DFT results

Q: What does r2SCAN give for intermetallic YMg$_5$Rh$_6$ (Cmmm, no. 65)?
A: The interband imaginary permittivity ε″ at 3 eV is 8.3 and the interband imaginary permittivity ε″ at 5 eV is 6.7.

Task: estimate the r2SCAN result for intermetallic CaCu$_9$Cd$_2$ (P4/mbm, no. 127).
Answer: mean atoms-in-molecules (AIM) charge on Ca 1.41 e, mean atoms-in-molecules (AIM) charge on Cu -0.19 e and mean atoms-in-molecules (AIM) charge on Cd 0.13 e

Q: What does r2SCAN give for CuSeS (Pmn21)?
A: The formation energy from the elements is -0.15 eV/atom.

Q: What does r2SCAN give for intermetallic Sc$_4$PtAl (F$\bar{4}$3m, no. 216)?
A: The nearest-neighbour bond length d(Sc–Pt) is 2.66 Å, the minimum Al–Al interatomic distance is 2.91 Å and the nearest-neighbour bond length d(Sc–Al) is 3.04 Å.

Q: What does r2SCAN give for MgV4S8 (F-43m)?
A: The N$_V$ (300 K) is 1.1e+21 per cm³, the spacing between the uppermost valence band and the next one of like spin is 0.00 eV and the energy distance to the opposite-spin VBM is 0.18 eV.

Q: What does r²SCAN+rVV10 give for the calcium indium protactinium telluride Ca$_2$In$_3$PaTe$_6$ (C2/m, no. 12)?
A: The mean atoms-in-molecules (AIM) charge on Ca is 1.46 e, the mean atoms-in-molecules (AIM) charge on In is 0.56 e, the mean atoms-in-molecules (AIM) charge on Pa is 1.86 e and the mean atoms-in-molecules (AIM) charge on Te is -1.07 e.

Task: estimate the r²SCAN+U shifted to the HSE06 gap result for CrP$_3$O$_9$ (P$\bar{6}$c2, no. 188).
Answer: direct-transition absorption onset at α = 1 × 10⁴ cm⁻¹ 5.56 eV, calculated offset of the absorption onset above the band gap 0.05 eV, direct-transition absorption onset at α = 10 × 10⁴ cm⁻¹ 5.60 eV, direct optical absorption coefficient α at λ = 589 nm 0.00 per μm and ideal PCE at 0.5 μm absorber thickness (direct transitions only) 0.0 %

Q: What does r2SCAN give for intermetallic Sc$_4$HfCo$_5$ (P4/mmm, no. 123)?
A: The C$_{abs}$/V of a small sphere in water (400–700 nm) is 11 μm²/μm³ and the C$_{abs}$/V of a small sphere in water (700–1350 nm) is 7.6 μm²/μm³.

Q: What does r2SCAN give for intermetallic RhIn$_5$ (Pmma, no. 51) (remark: metallic, and in good metals electrons carry most of the heat)?
A: The bulk-to-shear modulus ratio is 2.84, the longitudinal sound velocity is 3.48 km s⁻¹, the shear wave velocity is 1.71 km s⁻¹, the average sound velocity is 1.92 km s⁻¹, the Debye temperature (Θ$_D$) is 202 K and the κ$_{min}$ is 0.48 W m-1 K-1.

Task: estimate the r2SCAN result for the molybdenum rhodium boride Mo$_3$RhB$_3$ (Cmcm, no. 63).
Answer: perceptual lightness L* 82, CIELAB a* (+ red, − green) 2, b* value 5 and CIELAB chroma C* 5

Task: estimate the r2SCAN result for L21 AlCu$_2$Sc.
Answer: C$_{abs}$/V of a small sphere in water (400–700 nm) 20 μm²/μm³ and C$_{abs}$/V of a small sphere in water (700–1350 nm) 5.7 μm²/μm³

Q: What does r2SCAN give for intermetallic Hf$_3$In (I4/mmm, no. 139)?
A: The average Bader volume of Hf is 20.3 Å^3 and the average Bader volume of In is 26.3 Å^3.